r2SCAN predicts that La2O2(O2) (C2/m) (at 300 K) has a lattice thermal conductivity of 8.9 W/(m K), an isotopically pure lattice thermal conductivity of 8.9 W/(m K), a lattice thermal conductivity in 100 nm grains of 5.8 W/(m K), a lattice thermal diffusivity of 4.0 mm²/s, an isochoric heat capacity of 2.24 MJ/(m³ K) and a heat capacity weighted anharmonic linewidth percent of frequency of 2.0.